First-principles data

PBEsol predicts that HfZr2CN2 [P3m1, No. 156] (remark: without LO-TO splitting) has a highest zone-center phonon frequency of 608 cm-1.
PBEsol gives WNbC [R3m] (remark: without LO-TO splitting) a highest zone-center phonon frequency of 680 cm-1.